First-principles data

Calculations on P incorporated on the O sublattice in polar orthorhombic HfO2 (Pca21, orthorhombic) (4a site, nearest neighbours 3 Hf + 1 O, d_avg = 2.21 Å) with r2SCAN yield a shortest P–O bond length, q = +7 of 1.67 angstrom, a displacement of P from the lattice site in charge state +7 of 1.72 angstrom, a shortest P–O bond length, q = +3 of 1.65 angstrom, a displacement of P from the lattice site in charge state +3 of 1.14 angstrom, a shortest P–O bond length, q = +1 of 1.75 angstrom and a displacement of P from the lattice site in charge state +1 of 0.68 angstrom.

With DD-RSH-CAM, we obtain for P incorporated on the Ga sublattice in corundum-type Ga2O3 a shortest P–O bond length, q = +2 of 1.66 angstrom, a displacement of P from the lattice site in charge state +2 of 0.18 angstrom, a shortest P–O bond length, q = 0 of 1.66 angstrom and a displacement of P from the lattice site in charge state 0 of 0.32 angstrom.